First-principles data

Stillinger-Weber (force field) gives ZnCd3Te2Se2 (space group Fmm2) a bulk modulus of 52 GPa.
MACE-MPA-0 (machine-learned potential) gives Al2NP (space group R3m) a bulk modulus of 113 GPa.
DFT (PBE) gives Pt2Pd4GeSi2 (space group Amm2) a bulk modulus of 160 GPa.
PBE+D3(BJ) predicts that In3GaSe2S2 (space group P3m1) has a bulk modulus of 30 GPa.
PET-OMAD-S (machine-learned potential) gives Sn3Ge3Si4 (space group R3m) a bulk modulus of 61 GPa.
DFT (PBEsol) gives K2AuAs (space group Cmcm) a bulk modulus of 23 GPa.
DFT (r2SCAN) gives GaInO3 (space group R-3) a bulk modulus of 202 GPa.
PET-MAD-S 1.6+D3(BJ) (machine-learned potential) gives MgZnF4 (space group I41md) a bulk modulus of 109 GPa.
GFN1-xTB (tight binding) gives Al3GaSbAs3 (space group R3m) a bulk modulus of 50 GPa.
DFT (PBE) gives CdZn4S5 (space group I-4m2) a bulk modulus of 66 GPa.
DFT (PBEsol) predicts that Li3Al2GaO6 (space group C2/m) has a bulk modulus of 144 GPa.
DFT (PBEsol) gives TcNi3 (space group Pm-3m) a bulk modulus of 237 GPa.